Computed values

According to ωB97M-V/C-PCM//B3LYP-D4, the aqueous cleavage of the Si-O bond of Si(OH)F2-OH by acid hydrolysis with H3O⁺ (3 further explicit waters, etchant at 1 mol/L, associative path) (remark: this method missed its lab check; probably too high, as the hydronium must stay beside the bond) has a ΔG(separated reactants → product complex) at 25 °C of 39.9 kJ/mol.